* PbIn4S7 in Pmn21: r²SCAN+rVV10 In–S nearest-neighbor distance 2.40 Å, Pb–S nearest-neighbor distance 2.77 Å
* BaPtNpO6 in P312: DFT (r2SCAN) Pt–O nearest-neighbor distance 2.02 Å, Np–O nearest-neighbor distance 2.08 Å, Ba–O nearest-neighbor distance 2.67 Å